DFT results

Within r2SCAN+U+rVV10 shifted to the HSE06 gap, Cs2MoBr4Cl2 (space group C2/m) is found to have a principal refractive index at 589 nm (axis nearly normal to the ab plane) of 1.58, a n(589 nm) at 23° from the b axis of 2.19 and an index of refraction at 23° to the a-axis for a wavelength of 589 nm of 2.24.

tetragonal CuIn₂Se₄ (space group I4̄) was studied in r2SCAN+rVV10, where its ρλ along the worst axis equals 25.1 ×10⁻¹⁶ Ω m².

orthorhombic Gd₃Ir (space group Pnma) was studied in r²SCAN, where its PDOS(EF) of gadolinium 5d orbitals per eV per atom of Gd equals 0.74, its PDOS(EF) of gadolinium 4f orbitals per eV per atom of Gd equals 0.023 and its PDOS(EF) of iridium 5d orbitals per eV per atom of Ir equals 0.21.

Ca2Cu4AuGe3 (space group P-4m2) was studied in r²SCAN, where its volume per atom equals 18 A^3/atom.

Within r²SCAN, tetragonal TaAgZn₂ (space group P4/mmm) (remark: metallic, and in good metals electrons carry most of the heat) is found to have a bulk-to-shear modulus ratio of 2.40, a longitudinal sound velocity of 4.37 km s⁻¹, a shear sound velocity of 2.26 km s⁻¹, a Debye velocity of 2.53 km s⁻¹, a T_Debye of 301 K and a minimum lattice thermal conductivity of 0.79 W/m·K.

Within r²SCAN, hexagonal CsRbGd₂O₄ (space group P6̄m2) is found to have a ΔEf of -2.8 eV per atom.

tetragonal MgCo₃Al₂ (space group P4/mmm) was studied in r²SCAN, where its interband contribution to ε2 at 0.5 eV equals 25, its interband contribution to ε2 at 0.75 eV equals 22, its interband contribution to ε2 at 1 eV equals 23, its interband contribution to ε2 at 1.25 eV equals 27, its interband contribution to ε2 at 1.5 eV equals 21 and its interband contribution to ε2 at 2 eV equals 19.

rhombohedral HfTi₄S₈ (space group R3̄m) was studied in HSE, where its computed energy gap equals 0.0 eV.

tetragonal Zr₂Bi (space group I4/mmm) was studied in r²SCAN, where its shortest Zr–Zr distance equals 2.97 Å and its minimum Zr–Bi interatomic distance equals 3.00 Å.

tetragonal SrAl₂Cm₂O₇ (space group I4/mmm) was studied in r²SCAN, where its net magnetic moment equals 0.00 μB per formula unit.

Within r²SCAN, orthorhombic Ca₂Ag₅Al₅ (space group Amm2) is found to have a ρλ along the worst axis of 28.0 ×10⁻¹⁶ Ω m².

Li8CeS6 (space group R-3) was studied in r²SCAN, where its ⟨V_Bader⟩(Li) equals 3.6 Å^3, its ⟨V_Bader⟩(Ce) equals 18.0 Å^3 and its ⟨V_Bader⟩(S) equals 35.7 Å^3.